{"compound": "lithium protactinium selenide (LiPa5Se8)", "space_group": "I-4", "method": "r2SCAN", "net spin moment (with spin-orbit coupling) [μB per formula unit]": 8.83}